Simulation summary

According to HSE06 with spin–orbit coupling, P for Si in plane 2 (site 2, with 2 Ti and 3 Si as neighbours) at a contact of amorphous Ti0.50Si0.50 on Si, sample 14 has a segregation energy from the bulk of -0.665 eV and a shift of the electron barrier of -0.101 eV.

According to the mean of r2SCAN and BEEF-vdW, oxygen on Ir(111), after 100 L of O2 at 300 K (remark: a bulk oxide is more stable) has an adsorption energy of the last O atoms of -0.729 eV and a mean O adsorption energy of -1.38 eV.

According to PET-MAD (a learned potential), the Cu Σ5(100) twist boundary with V_Cu at the loose site and V_Cu at the tight site has a segregation energy per defect of -0.472 eV, a boundary energy of 1.54 J/m² and an excess volume of 0.600 Å.

According to MP2 (PySCF), the insertion of SnHF into H3Si-PH2 has a binding energy of the complex of 62.30 kJ/mol and an insertion barrier of 90.91 kJ/mol.

According to r2SCAN (VASP, relaxed), the Sn-for-Si substitution in layer 1 of a-Ti₀.₅₀(Si,Ge)0.50/Si₀.₅Ge₀.₅ interface sample 15 (site 1, NN: 3 Ge + 1 Si) has a segregation energy from the bulk of -0.417 eV, a shift of the electron barrier of 0.0293 eV and a volume added by the dopant of 9.06 Å³.

At the r2SCAN (CP2K, on a learned potential's structure) level, a Σ5(210) grain boundary in Rh with S in hole 1 and F in hole 2 shows a specific resistance of 0.8636 fΩ m².

According to PET-MAD (a learned potential), oxygen on Mo_ML/Rh/Ir(111) has a O adsorption energy at 1/4 ML of -5.16 eV, a O adsorption energy from 1/4 to 1/2 ML of -5.06 eV, a O adsorption energy from 1/2 to 1 ML of -4.60 eV and a upright O vibration at 1/4 ML of 527 cm⁻¹.

At the PET-MAD (a learned potential) level, the interfacial Al hop via Si³⁺-O-Si⁴⁺ ((111) Si/SiO₂, model A, crossing site 40, θ(Si-O-Si) = 159°) shows an energy change in the hop of 0.323 eV and a migration barrier of 1.16 eV.

At the a tunnelling model on r2SCAN (VASP, relaxed) level, As for Ge in plane 2 (site 4, with 2 Ti, 2 Ge and 1 Si as neighbours) at a contact of amorphous Ti0.50(Si,Ge)0.50 on Si0.5Ge0.5, sample 10 shows a log10 of the contact resistivity in Ω cm² of -9.30.

At the PET-MAD (a learned potential) level, Ir Σ3(111) with substitutional O at one expanded GB site in a cell of 2 times the boundary area shows a segregation energy per defect of -0.749 eV and an excess volume of 0.843 Å.

According to PET-MAD (a learned potential), O/V(1 ML)/Pt/Pd(111) has a O adsorption energy at 1/4 ML of -6.47 eV, a O adsorption energy from 1/4 to 1/2 ML of -6.19 eV, a O adsorption energy from 1/2 to 1 ML of -5.28 eV and a upright O vibration at 1/4 ML of 494 cm⁻¹.

At the r2SCAN (VASP, on a learned potential's structure) level, the Pd diffusion step at the model B Si(001)–SiO₂ boundary (pathway Si3+–Si3+–O, entry 1, r(Si–Si) = 2.26 Å, θ(Si–O–Si) = 123°) shows an energy change in the hop of 2.13 eV and a migration barrier of 2.17 eV.

At the a tunnelling model on r2SCAN (VASP, relaxed, spin orbit: False) level, the indium dopant replacing silicon at site 4 of atomic plane 3 (coordinated by 4 Si) at the interface between silicon and amorphous Ti₀.₅₀Si₀.₅₀, sample 3 shows a log10 of the contact resistivity in Ω cm² of -9.02.

According to r2SCAN (VASP, relaxed), Sb for Si in the film (site 6, with 4 Ti, 1 Ge and 1 Si as neighbours) at a contact of amorphous Ti0.50(Si,Ge)0.50 on Si0.5Ge0.5, sample 12 has a segregation energy from the bulk of -0.797 eV, a shift of the electron barrier of 0.0188 eV and a volume added by the dopant of 10.5 Å³.

According to r2SCAN (VASP, relaxed), the Sb dopant occupying Si site 2 in plane 2 of an amorphous Ti₀.₅₀Si₀.₅₀ contact to Si (1 Ti and 4 Si nearest neighbors, sample 7) has a segregation energy from the bulk of -0.781 eV, a shift of the electron barrier of -0.185 eV and a volume added by the dopant of 9.56 Å³.

At the PET-MAD (a learned potential, grain ang: 16, relaxed ang: 12) level, a Σ5(210) grain boundary in Rh with B in hole 1 and P for its roomy atom shows a segregation energy per defect of -1.30 eV and an excess volume of 1.42 Å.